{"compound": "K3CuCrO4", "space_group": "Cmcm, #63", "method": "PBE+U", "lattice constant a [Å]": 6.224, "lattice constant b [Å]": 9.326, "lattice constant c [Å]": 11.19}
{"compound": "In2GaAlS6", "space_group": "P-6m2, #187", "system": "1 GPa", "method": "PBE", "lattice constant a [Å]": 3.979, "lattice constant c [Å]": 15.43, "density [g/cm³]": 4.069, "mean distance to the nearest neighbour [Å]": 2.449, "shortest distance from In to its first shell of neighbours [Å]": 2.671, "longest distance from In to its first shell of neighbours [Å]": 2.678}
{"compound": "Li2TaNbO6", "space_group": "R3, #146", "system": "+1.2% [11-20] uniaxial strain", "method": "PBEsol", "lattice constant a [Å]": 5.146, "lattice constant c [Å]": 13.75, "density [g/cm³]": 6.019, "mean distance to the nearest neighbour [Å]": 1.933, "shortest distance from Ta to its first shell of neighbours [Å]": 1.905, "longest distance from Ta to its first shell of neighbours [Å]": 2.091}
{"compound": "PbPtF6", "space_group": "R-3m, #166", "method": "PBE", "lattice constant a [Å]": 7.462, "lattice constant c [Å]": 7.167, "density [g/cm³]": 7.442, "mean distance to the nearest neighbour [Å]": 2.068, "lab value": "a = 7.23, c = 7.07 Å (BaGeF6 type, powder), density = 7.98 g/cm³ (BaGeF6 type, powder)"}
{"compound": "ordered W0.5Mo0.5Co3", "space_group": "P-6m2, #187", "method": "PBE", "lattice constant a [Å]": 5.103, "lattice constant c [Å]": 4.087, "density [g/cm³]": 11.41, "mean distance to the nearest neighbour [Å]": 2.496, "shortest distance from Mo to its first shell of neighbours [Å]": 2.541, "longest distance from Mo to its first shell of neighbours [Å]": 2.552}
{"compound": "Sr2ZrRuO6", "space_group": "P4/mmm, #123", "method": "PBEsol", "remark": "not the ground state", "lattice constant a [Å]": 4.014, "lattice constant c [Å]": 8.045, "density [g/cm³]": 5.937, "mean distance to the nearest neighbour [Å]": 2.149}
{"compound": "TaWCo6", "space_group": "P4/mmm, #123", "system": "(001) plane strained biaxially by +1.6%", "method": "r2SCAN", "lattice constant a [Å]": 3.638, "lattice constant c [Å]": 7.055, "density [g/cm³]": 12.77, "mean distance to the nearest neighbour [Å]": 2.519, "shortest distance from W to its first shell of neighbours [Å]": 2.503, "longest distance from W to its first shell of neighbours [Å]": 2.573}
{"compound": "ordered Co3As0.5P0.5", "space_group": "C2, #5", "system": "(010) plane strained biaxially by -0.5%", "method": "PBEsol", "lattice constant a [Å]": 12.38, "lattice constant b [Å]": 4.405, "lattice constant c [Å]": 8.730, "density [g/cm³]": 8.816, "mean distance to the nearest neighbour [Å]": 2.228, "shortest distance from As to its first shell of neighbours [Å]": 2.258}